Simulation summary

formula & space group & functional & result \\
\hline
triclinic Mg5Zr & P-1 & r²SCAN & avg. Bader vol. (Mg) 15.7 Å³; avg. Bader vol. (Zr) 54.1 Å³ \\
rhombohedral Rb2ZrTe3O12 & R-3m & r²SCAN & avg. Bader vol. (Rb) 28.8 Å³; avg. Bader vol. (Zr) 9.9 Å³; avg. Bader vol. (Te) 8.3 Å³; avg. Bader vol. (O) 15.1 Å³ \\